Calculated properties

| compound | case | functional | remark | result |
|---|---|---|---|---|
| the reaction acac* → CH3C(O)CHC(CH2)O* + H* on Si-terminated MnP-type RhSi(011) (axes b < a < c) | acac: acetylacetonate | harmonic transition-state theory on optB88-vdW//rev-vdW-DF2 | the same calculation in rev-vdW-DF2 missed its lab check on barriers | log10 of the rate constant of the forward reaction in s⁻¹ at 200 °C 9.7; log10 of the rate constant of the forward reaction in s⁻¹ at 300 °C 10.4; log10 of the rate constant of the forward reaction in s⁻¹ at 400 °C 10.9; log10 of the reverse rate coefficient in s⁻¹ per surface site at 300 °C, for unit coverages of the reacting species 6.2 |
| the reaction BCl3* → BCl2* + Cl* on Ru(0001) | - | harmonic transition-state theory on rev-vdW-DF2 | this method missed its lab check on barriers | log10 of the rate constant of the forward reaction in s⁻¹ at 200 °C 12.4; log10 of the rate constant of the forward reaction in s⁻¹ at 300 °C 12.4; log10 of the rate constant of the forward reaction in s⁻¹ at 400 °C 12.5; log10 of the reverse rate coefficient in s⁻¹ per surface site at 300 °C, for unit coverages of the reacting species 4.2; log10 of the fraction of gas-phase collisions with the surface that lead to reaction at 300 °C 0.0 |
| the reaction Mo(cyclo[C(CHCH3)CHCHCHCH])(EtCp)* → Mo(EtCp)* + cyclo[C(CHCH3)CHCHCHCH]* on Mo(110) | - | harmonic transition-state theory on rev-vdW-DF2 | this method missed its lab check on barriers | log10 of the rate constant of the forward reaction in s⁻¹ at 200 °C 7.5; log10 of the rate constant of the forward reaction in s⁻¹ at 300 °C 8.5; log10 of the rate constant of the forward reaction in s⁻¹ at 400 °C 9.3; log10 of the reverse rate coefficient in s⁻¹ per surface site at 300 °C, for unit coverages of the reacting species 7.2 |
| surface reaction Al(CH₃)₂(ads) + TaF₅(ads) → Al(CH₃)₂F(ads) + TaF₄(ads) on Al-terminated Al₃Ta(110) | - | harmonic transition-state theory on rev-vdW-DF2 | this method missed its lab check on barriers | log10 of the forward reaction rate per site in s⁻¹ at unit coverages and 200 °C 11.8; log10 of the forward reaction rate per site in s⁻¹ at unit coverages and 300 °C 11.9; log10 of the forward reaction rate per site in s⁻¹ at unit coverages and 400 °C 12.0; log10 of the reverse rate coefficient in s⁻¹ per surface site at 300 °C, for unit coverages of the reacting species 5.3 |
| CH₃C(CH₃)OH* → CH₃C(CH₃)O* + H* on Ir(111) | - | harmonic transition-state theory on optB88-vdW//rev-vdW-DF2 | the same calculation in rev-vdW-DF2 missed its lab check on barriers | log10 of the rate constant of the forward reaction in s⁻¹ at 200 °C 6.9; log10 of the rate constant of the forward reaction in s⁻¹ at 300 °C 8.0; log10 of the rate constant of the forward reaction in s⁻¹ at 400 °C 8.7; log10 of the reverse rate coefficient in s⁻¹ per surface site at 300 °C, for unit coverages of the reacting species 6.5 |
| the reaction SiCl(CH3)2* → Si(CH3)2* + Cl* on W(110) | - | harmonic transition-state theory on RPBE//rev-vdW-DF2 | - | log10 of the rate constant of the forward reaction in s⁻¹ at 200 °C 11.8; log10 of the rate constant of the forward reaction in s⁻¹ at 300 °C 12.0; log10 of the rate constant of the forward reaction in s⁻¹ at 400 °C 12.1; log10 of the reverse rate coefficient in s⁻¹ per surface site at 300 °C, for unit coverages of the reacting species 6.2 |
| elementary step Mo(NH)Br₂* → MoBr₂* + NH* on the Mo/N termination of β-Mo₂N(001) | - | harmonic transition-state theory on r2SCAN+rVV10//rev-vdW-DF2 | the same calculation in rev-vdW-DF2 missed its lab check on barriers; the saddle has no imaginary mode on a rigid slab | log10 of the rate constant of the forward reaction in s⁻¹ at 200 °C 5.1; log10 of the rate constant of the forward reaction in s⁻¹ at 300 °C 6.6; log10 of the rate constant of the forward reaction in s⁻¹ at 400 °C 7.6; log10 of the reverse rate coefficient in s⁻¹ per surface site at 300 °C, for unit coverages of the reacting species 5.9 |
| c-[CH₂CHCHCHCHCHCHCH]* + O* → c-[CCHCH₂CHCHCHCHCH]* + OH* on Cu(111) | - | harmonic transition-state theory on r2SCAN+rVV10//rev-vdW-DF2 | the same calculation in rev-vdW-DF2 missed its lab check on barriers | log10 of the forward reaction rate per site in s⁻¹ at unit coverages and 200 °C 3.4; log10 of the forward reaction rate per site in s⁻¹ at unit coverages and 300 °C 5.1; log10 of the forward reaction rate per site in s⁻¹ at unit coverages and 400 °C 6.3; log10 of the reverse rate coefficient in s⁻¹ per surface site at 300 °C, for unit coverages of the reacting species 6.2 |
| BH₃* → BH₂* + H* on Ni(111) | - | harmonic transition-state theory on r2SCAN+rVV10//rev-vdW-DF2 | the same calculation in rev-vdW-DF2 missed its lab check on barriers | log10 of the rate constant of the forward reaction in s⁻¹ at 200 °C 10.3; log10 of the rate constant of the forward reaction in s⁻¹ at 300 °C 10.9; log10 of the rate constant of the forward reaction in s⁻¹ at 400 °C 11.3; log10 of the reverse rate coefficient in s⁻¹ per surface site at 300 °C, for unit coverages of the reacting species 10.9; log10 of the fraction of gas-phase collisions with the surface that lead to reaction at 300 °C 0.0 |
| the reaction AlI2* → AlI* + I* on Al-terminated Al3Ti(110) | - | harmonic transition-state theory on optB88-vdW//rev-vdW-DF2 | the same calculation in rev-vdW-DF2 missed its lab check on barriers | log10 of the rate constant of the forward reaction in s⁻¹ at 200 °C 9.9; log10 of the rate constant of the forward reaction in s⁻¹ at 300 °C 10.3; log10 of the rate constant of the forward reaction in s⁻¹ at 400 °C 10.6; log10 of the reverse rate coefficient in s⁻¹ per surface site at 300 °C, for unit coverages of the reacting species 12.7 |
| surface reaction CoCl₂(ads) + SiH₃(ads) → CoCl(ads) + SiH₃Cl(ads) on Si-terminated CoSi₂(111) | - | harmonic transition-state theory on RPBE//rev-vdW-DF2 | only an estimate, as no saddle converged; further bonds break past the saddle | log10 of the forward reaction rate per site in s⁻¹ at unit coverages and 200 °C 5.9; log10 of the forward reaction rate per site in s⁻¹ at unit coverages and 300 °C 6.9; log10 of the forward reaction rate per site in s⁻¹ at unit coverages and 400 °C 7.7; log10 of the reverse rate coefficient in s⁻¹ per surface site at 300 °C, for unit coverages of the reacting species 9.5 |
| the reaction CH3CH2CH3* → CH3CH2CH2* + H* on Co/Si-terminated CoSi(100) | - | harmonic transition-state theory on r2SCAN+rVV10//rev-vdW-DF2 | the same calculation in rev-vdW-DF2 missed its lab check on barriers; the slab's lower magnetic state isn't used | log10 of the rate constant of the forward reaction in s⁻¹ at 200 °C 5.4; log10 of the rate constant of the forward reaction in s⁻¹ at 300 °C 6.5; log10 of the rate constant of the forward reaction in s⁻¹ at 400 °C 7.3; log10 of the reverse rate coefficient in s⁻¹ per surface site at 300 °C, for unit coverages of the reacting species 6.9; log10 of the fraction of gas-phase collisions with the surface that lead to reaction at 300 °C -4.1 |
| the reaction SiH2* → SiH* + H* on Si-terminated IrSi(011) (axes b < a < c) | - | harmonic transition-state theory on optB88-vdW//rev-vdW-DF2 | the same calculation in rev-vdW-DF2 missed its lab check on barriers; no saddle, as the path falls straight to the products | log10 of the rate constant of the forward reaction in s⁻¹ at 200 °C 7.1; log10 of the rate constant of the forward reaction in s⁻¹ at 300 °C 8.1; log10 of the rate constant of the forward reaction in s⁻¹ at 400 °C 8.7; log10 of the reverse rate coefficient in s⁻¹ per surface site at 300 °C, for unit coverages of the reacting species 8.9 |
| the reaction Al(CH3CH(CH2)CH3)2(acac)* → Al(CH3CH(CH2)CH3)(acac)* + CH3CH(CH2)CH3* on Al/Ir-terminated IrAl(110) | acac: acetylacetonate | harmonic transition-state theory on RPBE//rev-vdW-DF2 | DFT didn't follow the whole path; the reactant is unbound in this method, so this means little | log10 of the rate constant of the forward reaction in s⁻¹ at 200 °C 4.0; log10 of the rate constant of the forward reaction in s⁻¹ at 300 °C 5.4; log10 of the rate constant of the forward reaction in s⁻¹ at 400 °C 6.3 |
| reaction Ni(Me-amd)2* → Ni(Me-amd)* + Me-amd* on Al/Ni-terminated NiAl(110) | Me-amd: N,N'-dimethylacetamidinate | harmonic transition-state theory on RPBE//rev-vdW-DF2 | the saddle has no imaginary mode on a rigid slab | log10 of the rate constant of the forward reaction in s⁻¹ at 200 °C 8.7; log10 of the rate constant of the forward reaction in s⁻¹ at 300 °C 9.4; log10 of the rate constant of the forward reaction in s⁻¹ at 400 °C 9.9; log10 of the reverse rate coefficient in s⁻¹ per surface site at 300 °C, for unit coverages of the reacting species 4.0; log10 of the fraction of gas-phase collisions with the surface that lead to reaction at 300 °C -4.2 |
| surface reaction RhCl(PF₃)_ads → RhCl_ads + PF₃_ads on Rh(111) with a N precoverage of 6.0 × 10¹⁴ atoms/cm² | 1.01 nm² cell | harmonic transition-state theory on rev-vdW-DF2 | this method missed its lab check on clean surfaces' barriers; the layer has a lower arrangement that the search missed | log10 of the rate constant of the forward reaction in s⁻¹ at 200 °C 0.4; log10 of the rate constant of the forward reaction in s⁻¹ at 300 °C 2.5; log10 of the rate constant of the forward reaction in s⁻¹ at 400 °C 4.0 |